Ti-Rh-Pd-Ga compound Ti₂RhPdGa₂ [P6̄m2], neutral Rh_Ga (next to 3 Pd, 2 Rh and 6 Ti), 36-atom simulation cell, with respect to the elemental phases by GGA-PBEsol => energy of formation 0.43 eV